First-principles data

PdPtCdPb (Cmcm), (010) surface by r2SCAN → vacuum work function 4.07 eV
HfZrN (No. 156) by r2SCAN → volume per atom 15.9 Å³/atom